First-principles data

formula, symmetry, theory, result
Bi1 Sb1 Te3, "P2/m, #10", r²SCAN+rVV10, V/N 34.0 Å³ per atom
NaMg11Hf11TiB48, P6/mmm, r2SCAN, ΔEf -0.58 eV atom⁻¹